Computed values

Q: What does r²SCAN+rVV10 give for PdICl (space group P21/c)?
A: The calculated VBM–CBM gap is 1.11 eV.